DFT results

Formula, Space group, Case, Method, Surface energy [J/m²]
LaYInGa, P4mm, "(110) slab, 13.0 Å thick", r2SCAN, 0.95